{"formula": "Sr3In2Sn", "sg": "Cmmm", "xc": "r2SCAN meta-GGA", "field gradient Vzz (In) [×10²¹ V/m²]": -1.21, "field gradient's asymmetry (In)": 0.10, "quadrupole coupling size (In) [MHz]": 22.6, "highest NQR line (In) [MHz]": 3.77, "field gradient Vzz (Sn) [×10²¹ V/m²]": 13.3, "field gradient's asymmetry (Sn)": 0.15}
{"formula": "CuIn5Se4S4", "sg": "P-42m", "xc": "r2SCAN+rVV10", "bulk over shear modulus": 2.07, "longitudinal sound speed [km/s]": 3.59, "transverse sound speed [km/s]": 1.94, "mean sound speed [km/s]": 2.17, "Debye temperature [K]": 219, "minimum lattice thermal conductivity [W/(m K)]": 0.48}
{"formula": "C14H14CdN4O4", "sg": "Iba2", "xc": "r2SCAN+rVV10", "mean Bader charge (Cd) [e]": 1.35, "mean Bader charge (C) [e]": 0.24, "mean Bader charge (O) [e]": -1.00, "mean Bader charge (N) [e]": -1.00, "mean Bader charge (H) [e]": 0.23}
{"formula": "K2MgPa2Se6", "sg": "C2/m", "xc": "r2SCAN+rVV10", "sizes of spin moments (with spin-orbit coupling, Pa) [μB]": 0.89}
{"formula": "Ni15ZnSn4", "sg": "P4/mmm", "xc": "r2SCAN meta-GGA", "magnetisation [T]": 0.11, "spin polarisation at Fermi level [%]": -62}
{"formula": "C14H10MnN6O4", "sg": "Cc", "xc": "r2SCAN+rVV10", "energy above hull [meV/atom]": 244, "cohesive energy [eV/atom]": 5.24, "density [g/cm³]": 1.60}
{"formula": "CsLa(CO3)2", "sg": "C2/c", "xc": "r2SCAN meta-GGA", "electrons per atom (filled shells, C 2p)": 1.4, "band centre from the valence band top (filled shells, C 2p) [eV]": -5.75, "electrons per atom (filled shells, O 2p)": 4.7, "band centre from the valence band top (filled shells, O 2p) [eV]": -2.86}
{"formula": "TlAcSe2", "sg": "R-3m", "xc": "r2SCAN+rVV10", "electron mass (in the ab plane) [m_e]": 0.68, "electron mass (along c) [m_e]": 1.5}